Calculations on a neutral Zn vacancy (site 1 of 3) in Au4Zn3In (P4/mmm) (32-atom cell, from the pure elements) with r2SCAN+D3(BJ)-ATM+SOC yield a defect formation energy of 0.4 eV. Calculations on the neutral Te vacancy (next to 3 Pd and 1 Ta) in a sheet of NiPdTaTe3 (36-atom supercell) with hybrid DFT (HSE06) yield a density of states within about 0.4 eV of the Fermi level of 0.223 states/eV per atom. Calculations on PtPdSi4 (R-3m) with DFT (PBEsol) yield a calculated band gap of 0.0 eV. Calculations on a neutral Bi-on-Pd antisite defect (site 1 of 4) in Bi2HfPd9 (P4/mmm) (24-atom supercell) with DFT (PBEsol) yield a density of states within about 0.4 eV of the Fermi level of 0.698 states/eV per atom. With PET-OMat-S (machine-learned potential), we obtain for RhZr8 (I4/mmm) an energy of formation of -0.1 eV per atom. With hybrid DFT (HSE06), we obtain for a Bi-for-Ge substitution in Ag2GeIn2Se6 (Cc) (1 in every 4 substituted) a substitution energy of 1.8 eV. Calculations on the neutral Sb vacancy (next to 4 Ga) in As3Ga5InSb3 (Pm) (vs. pure elements, 24 atoms/cell) with r2SCAN+SOC (remark: doubtful: it includes the strain energy of another functional's geometry) yield a defect formation energy of 2.9 eV. Calculations on the neutral Pt vacancy in Cu2PtRh (P4/mmm) (32-atom supercell) with DFT (PBEsol) yield a density of states within about 0.4 eV of the Fermi level of 1.332 states/eV per atom. With DFT (LDA), we obtain for SrTa2O6 (C2/m) (remark: doubtful: it includes the strain energy of another functional's geometry) an energy of formation of -3.3 eV per atom. With DFT (r2SCAN), we obtain for neutral C in an interstitial position in Mo5W3 (Im-3m) (32-atom supercell) a density of states within about 0.4 eV of the Fermi level of 0.567 states/eV per atom. Calculations on HMgN (110) (Ama2) (3.5 Å thick film) with WC (remark: doubtful: it includes the strain energy of another functional's geometry) yield a surface energy of 1.0 J/m². Calculations on a Hf-for-Y substitution (14-fold site) in MgRh5Y4 (P4/mmm) (1 in every 16 substituted) with DFT (PBEsol) yield a substitution energy of -0.3 eV. Calculations on Ta5TiW6 (Immm) with hybrid DFT (HSE06) yield a density of states within about 0.4 eV of the Fermi level of 0.757 states/eV per atom. With r2SCAN+SOC, we obtain for a Ba-for-La substitution in LaRhSi2 (C2/c) (1 in every 8 substituted) a density of states within about 0.4 eV of the Fermi level of 0.511 states/eV per atom. With DFT (r2SCAN), we obtain for the neutral Ge vacancy (site 8 of 11) in Ge15Sn (Amm2) (32-atom host supercell, Sn-rich regime) (remark: doubtful) a defect formation energy of 2.8 eV. Calculations on IrNi5Pt4 (101) (P4/mmm) (10.6 Å thick film) with PET-OMat-S (machine-learned potential) yield a surface energy of 2.2 J/m². With PET-OMAD-S (machine-learned potential), we obtain for Ag2Au4Pt9 (P-1) a bulk modulus of 215 GPa. With DFT (PBEsol), we obtain for the neutral Se vacancy (next to 1 V and 2 W) in a sheet of MoSe6VW (27-atom supercell) (remark: doubtful) an ionization potential of 5.2 eV. With DFT (PBEsol), we obtain for a Si-for-Ge substitution in BaGe2In4 (P4_2/mnm) (1 in every 8 substituted) a substitution energy of 0.4 eV. With r2SCAN+rVV10+SOC, we obtain for a Mg-for-Ca substitution in Ca2O4Sn (Pbam) (1 in every 8 substituted) a calculated widest gap near the Fermi level of 3.446 eV and a calculated gap between filled and empty levels of 3.446 eV. As measured, undoped Ca2O4Sn (Pbam) has a band gap of 5.05 eV. Calculations on the neutral Y vacancy (site 1 of 2) in N2SSnY4 (P-6m2) (vs. pure elements, 32 atoms/cell) with DFT (PBEsol) yield a defect formation energy of 3.6 eV. Calculations on BaO3Zr (R-3c) with hybrid DFT (HSE06) yield a lattice constant a of 5.928 Å, a lattice constant c of 14.52 Å, a density of 6.236 g/cm³, a mean distance to the nearest neighbour of 2.258 Å and a shortest distance between two atoms of 2.097 Å. In experiments on BaO3Zr (cubic, Pm-3m), the density is 6.26 g/cm³ (theoretical (X-ray) density). Calculations on 211 MAX phase AlCNb2 with rSCAN yield a density of states within about 0.4 eV of the Fermi level of 0.355 states/eV per atom. With DFT (PBEsol), we obtain for BrIPb (110) (Pnma) (10.0 Å thick film) an electron affinity of 3.5 eV. With DFT (PBEsol), we obtain for AgO2Pd (001) (P2/m) (8.4 Å thick film) a work function of 5.6 eV. With DFT (r2SCAN), we obtain for LaSc3Co4Ge2Si2 (I4mm) a density of states within about 0.4 eV of the Fermi level of 0.668 states/eV per atom, a shear modulus (Hill average) of 44.29 GPa, a Young's modulus (Hill average) of 112.2 GPa, an energy of mixing from La2Co2GeSi and Sc2Co2GeSi in the P4mm structure of 60.16 meV/atom, a Poisson's ratio (Hill average) of 0.267 and a longitudinal speed of sound in a polycrystal of 4.901 km/s. Calculations on a (100) surface slab of CaRuSn (slab thickness of about 9 Å, indexed in the ordered cell, Ca atoms nearest the surface replaced with Cd) with HISS yield a calculated band gap of 0.0 eV. Calculations on a neutral Rh-on-Y antisite (next to 3 Mg, 12 Rh and 1 Y) in MgY3Rh8 (Cm) (36-atom cell, from the pure elements) with DFT (PBEsol) yield a defect formation energy of 3.3 eV. With DFT (PBEsol), we obtain for Ga substituting for B in Pt3B2 (R-3c) (1 in 16) a density of states within about 0.4 eV of the Fermi level of 0.156 states/eV per atom. Calculations on neutral H in an interstitial position in CLa5Se4 (I4) (vs. pure elements, 40 atoms/cell) with optPBE-vdW (remark: doubtful: it includes the strain energy of another functional's geometry) yield a defect formation energy of -0.3 eV. Calculations on Pb substituting for Sr in Sr2CaInN (P4/mmm) (1 in 16) with DFT (PBEsol) yield a density of states within about 0.4 eV of the Fermi level of 0.791 states/eV per atom. With DFT (LDA), we obtain for TaMoRhCo (Fmmm) a density of states within about 0.4 eV of the Fermi level of 0.879 states/eV per atom.